Simulation summary

Formula & Symmetry & Functional & Result \\
\hline
Rb2KPuF6 & C2/m & r2SCAN+U & mean atomic volume 21.0 Å³ per atom \\
RbLi2InBr6 & R-3 & r2SCAN+rVV10 & rubidium electric field gradient (V$_{zz}$) -3.37 ×10²¹ V/m²; asymmetry parameter of the electric field gradient at Rb 0.00; unsigned quadrupole coupling constant (QCC) of Rb 10.9 MHz; highest-frequency Rb NQR line 5.44 MHz; lithium electric field gradient (V$_{zz}$) 0.006 ×10²¹ V/m²; asymmetry parameter of the electric field gradient at Li 0.00 \\
CaY$_{2}$ScSe$_{4}$ & P2/m, No. 10 & r2SCAN & formation enthalpy -2.01 eV atom⁻¹ \\
CaAuP & Pnma, No. 62 & r2SCAN shifted to the HSE06 gap & refractive index extrapolated to infinite wavelength 3.45; high-frequency relative permittivity 11.9; n(589 nm) 4.47; Δn(λ → ∞) 0.988; Δn at 589 nm 1.117; direct absorption edge (α = 1 μm⁻¹) 1.26 eV \\